Calculations on near-interface oxygen vacancy in a-SiO₂/a-InGaZnO₄ (distance from interface 2 into the amorphous SiO₂: 5.6 Å) with DFT-r2SCAN (remark: one site in one model; shallow levels aren't counted) yield a thermodynamically stable charge state with E_F at the valence band maximum of amorphous InGaZnO₄ of 2 e and a stable defect charge for the Fermi level at the bottom of the conduction band of amorphous InGaZnO₄ of 0.00 e.